Computed values

formula; space group; method; result
TlAmMo2O8; P4/nnc; r²SCAN; Am local moment 5.51 μ_B
Y4Mg3Fe2; P2/m; r²SCAN; Fe local moment 2.25 μ_B
Cs3Te6U2Y; C2/m, #12; r2SCAN+rVV10; U local moment 2.83 μ_B
Ba5In2Sn; I4/mcm, #140; r²SCAN; In local moment 0.06 μ_B